First-principles data

tetragonal Hf2MnAl (No. 123) by r2SCAN -> perceptual lightness L* 79, CIE a* 0.00, CIE 1976 b* coordinate -4, metric chroma C*_ab 4
trigonal Ba3SrNb2O9 (No. 164) by r2SCAN -> m_e* 1.00 m₀
trigonal MgTi8S16 (No. 164) by r2SCAN+rVV10 -> imaginary part of the dielectric constant due to interband transitions at 0.5 eV 0.56, imaginary part of the dielectric constant due to interband transitions at 0.75 eV 0.38, imaginary part of the dielectric constant due to interband transitions at 1 eV 6.9, imaginary part of the dielectric constant due to interband transitions at 1.25 eV 7.1, imaginary part of the dielectric constant due to interband transitions at 1.5 eV 9.2, imaginary part of the dielectric constant due to interband transitions at 2 eV 12
rhombohedral Zr6MoIn (No. 148) by r2SCAN -> C11 152 GPa, C12 56.7 GPa, C13 75.6 GPa, C33 163 GPa, C44 41.5 GPa, C14 0.8 GPa
orthorhombic Pd6ZnAl (No. 65) by r2SCAN -> Pd 4d projected DOS at the Fermi level (states/eV per Pd atom) 0.53, Zn 3d projected DOS at the Fermi level (states/eV per Zn atom) 0.012, Al 3p projected DOS at the Fermi level (states/eV per Al atom) 0.15
SrIrSn3 (I4mm) by r2SCAN -> imaginary part of the dielectric constant due to interband transitions at 3 eV 11, imaginary part of the dielectric constant due to interband transitions at 5 eV 8.9
monoclinic EuTiO3Br (No. 12) by r2SCAN -> E_above_hull 1 meV atom⁻¹, cohesive energy E_c 5.80 eV/atom, mass density 5.57 g/cc
hexagonal Ni5Si3 (No. 193) by r2SCAN -> reflectance at 450 nm 46 %, reflectance at 550 nm 50 %, reflectance at 633 nm 52 %, reflectance at 650 nm 52 %
orthorhombic BaCu4P2 (No. 65) by r2SCAN -> heat of formation -0.49 eV/atom
Pd5Al6 (Immm) by r2SCAN -> unscreened Drude plasma energy 5.62 eV, minimum unscreened plasma energy over polarizations 4.95 eV, lowest plasmon frequency 2.48 eV, width Δ(ħω) of the transparency band above the plasmon 0.00 eV, negative of the ratio of the real to the imaginary part of the permittivity at 633 nm 1.6, solar absorptivity of the opaque material 31 %
orthorhombic YSc4Mg2 (No. 65) by r2SCAN -> imaginary part of the dielectric constant due to interband transitions at 0.5 eV 79, imaginary part of the dielectric constant due to interband transitions at 0.75 eV 59, imaginary part of the dielectric constant due to interband transitions at 1 eV 34, imaginary part of the dielectric constant due to interband transitions at 1.25 eV 25, imaginary part of the dielectric constant due to interband transitions at 1.5 eV 20, imaginary part of the dielectric constant due to interband transitions at 2 eV 13
trigonal Rb3As2Cl9 (No. 164) by r2SCAN+rVV10 -> average QTAIM charge of Rb 0.89 e, average QTAIM charge of As 1.36 e, average QTAIM charge of Cl -0.60 e
V6PdGa (Pm-3) by r2SCAN -> bulk modulus B_0 157 GPa
tetragonal CuIn3As2Se2 (No. 115) by r2SCAN+rVV10 -> imaginary part of the dielectric constant due to interband transitions at 0.5 eV 3.2, imaginary part of the dielectric constant due to interband transitions at 0.75 eV 2.9, imaginary part of the dielectric constant due to interband transitions at 1 eV 2.9, imaginary part of the dielectric constant due to interband transitions at 1.25 eV 4.0, imaginary part of the dielectric constant due to interband transitions at 1.5 eV 4.8, imaginary part of the dielectric constant due to interband transitions at 2 eV 5.1
orthorhombic K2TeO4 (No. 70) by r2SCAN -> m_e* 0.67 m₀
triclinic V3OF11 (No. 2) by r2SCAN+U+rVV10 -> average volume per atom 12.1 Å³/atom